Calculations on In at the Hf position in Hf2 Se6 Ti1 (C2/m, No. 12) (In doping level: 16.7%) with PBE+D3(BJ) yield a density of states within about 0.4 eV of the Fermi level of 0.235 states/eV per atom.